Simulation summary

We ran r²SCAN on a neutral Ga monovacancy (V_Ga) (site 3 of 3) in InGa5P6 (P2) (24-atom host supercell) and found that its theoretical maximum gap around the Fermi energy is 1.461 eV and its theoretical occupied-unoccupied gap is 0.000 eV. We ran PET-OMat-S (machine-learned potential) on Au4Ag2Cd2Sn (C2/m) and found that its G_H is 18.47 GPa, its VRH Young's modulus is 51.57 GPa, its highest zone-center phonon frequency of the computed cell is 150.6 cm-1, its Poisson's ratio (Voigt–Reuss–Hill average) is 0.396, its longitudinal sound velocity v_l (polycrystalline) is 2.929 km s⁻¹ and its transverse sound velocity v_t of the polycrystalline aggregate is 1.215 km s⁻¹. When K5LiSb2 (R-3m) is calculated with r²SCAN, the B_0 is 14 GPa. When an atomically thin sheet of NbSn3S8 (C2/m) (2 monolayers) is calculated with BEEF-vdW (remark: doubtful: the cells may differ in a second way, such as a distortion that only some of them made, so their differences needn't come from the stated change), the DOS within ~0.2 eV of E_F is 0.189 states/eV per atom. When the Y2Ni2Te (11-20) surface (P-6m2) (8.0 Å thick layer) is calculated with DFT-LDA (remark: doubtful: it includes the strain energy of another functional's geometry), the surface formation energy is 1.33 J m-2. We ran r²SCAN+rVV10 on a sheet of Pt3SeS5 (Cm) (2 layers) (remark: doubtful) and found that its IP is 5.67 eV. We ran DFT-LDA on the (11-20) surface of Ba2AuP (R3m) (9.1 Å film) and found that its CBM depth below vacuum is 2.33 eV. When neutral interstitial Se (Se_i) in Zn6S5Se (C222) (24-atom host supercell) is calculated with r²SCAN, the theoretical maximum gap around the Fermi energy is 1.990 eV and the theoretical occupied-unoccupied gap is 1.990 eV. When HfZrVS6 (R3) is calculated with r²SCAN+D3(BJ), the enthalpy of formation is -1.56 eV per atom. We ran r²SCAN on an Au dopant on a Cu site (Au_Cu) in Ca4Cu (Pm-3m) (substituted fraction x = 1/8) and found that its energy of substitution is -1.73 eV. We ran r²SCAN on an atomically thin sheet of thiodithiazyl dichloride (N2S3Cl2) (remark: doubtful) and found that its IP is 6.38 eV. We ran GGA-PBEsol on a thin (100)-oriented layer of PtZn3 (ca. 8 Å thick, outermost platinum exchanged for cobalt) and found that its nearest-neighbor distance averaged over all atoms is 2.534 Å, its vertical distance between the top and bottom atoms is 5.579 Å and its nearest-neighbor distance between a substituted site and the rest of the film is 2.464 Å. We ran r²SCAN on the (100) surface of Sc5Se4S (I4/m) (8.5 Å film) and found that its surface formation energy is 0.80 J m-2. When the BeCdSn2As4 (100) surface (I-4) (11.6 Å thick layer) is calculated with GGA-PBEsol, the theoretical E_gap is 0.61 eV. We ran GGA-PBEsol on Pd4CuAl3 (P4/mmm) and found that its G_H is 49.45 GPa, its VRH Young's modulus is 135.5 GPa, its elastic constant C11 is 200.5 GPa, its elastic constant C12 is 160.4 GPa, its elastic constant C13 is 163.0 GPa and its elastic constant C33 is 195.4 GPa. When the Ca2Ni2GaC (100) surface (Immm) (6.0 Å thick layer) is calculated with HSE, the theoretical E_gap is 0.00 eV. When a neutral H interstitial in Mn (Cmcm) (24-atom cell) is calculated with GGA-PBEsol, the DOS within ~0.4 eV of E_F is 1.223 states/eV per atom. When a neutral Al-on-P antisite defect (Al_P) in GaAlPAs (P3m1) (pure-element reservoirs, 36-atom supercell) is calculated with rSCAN (remark: doubtful: it includes the strain energy of another functional's geometry), the formation energy E_f is 4.20 eV. When Mn8Ga3Ge (Amm2) is calculated with HISS, the DOS within ~0.4 eV of E_F is 0.196 states/eV per atom, the spin polarisation near the Fermi level is 13.41 % and the highest spin moment of any atom is 4.296 Bohr magnetons. We ran r²SCAN on KLiCu2Br4 (I222) and found that its V/N is 27.8 Å^3/atom. We ran r²SCAN+rVV10 on CoCu2Al2 (I4mm) and found that its DOS within ~0.4 eV of E_F is 0.439 states/eV per atom, its spin polarisation near the Fermi level is -24.09 % and its highest spin moment of any atom is 0.941 Bohr magnetons. We ran OFR2 on a Nb dopant on a Mo site (Nb_Mo) in molybdenum diphosphide (MoP2) (Cmc21) (substituted fraction x = 1/12) and found that its DOS within ~0.4 eV of E_F is 0.213 states/eV per atom. We ran HSE on Mn5BeTe6 (Cm) (remark: not the ground state) and found that its net magnetic moment μ is 2.08 μB per atom. When a neutral Mg-on-P antisite defect (Mg_P) in SrMgPd5P2 (P4/mmm) (36-atom host supercell) is calculated with r²SCAN-L, the DOS within ~0.4 eV of E_F is 0.355 states/eV per atom.